Computed values

diffusion of the F interstitial or interstitialcy along the Σ5 (310)[001] symmetric tilt grain boundary in rock-salt TiN by GGA-PBEsol (remark: not checked against measurements) => segregation energy from the same defect in bulk TiN (negative if bound) -5.23 eV